DFT results

With PBEsol, we obtain for triclinic RbSbS2(001) surface (space group P-1, triclinic) (11.5-Å-thick slab) an ionization energy of 4.64 eV.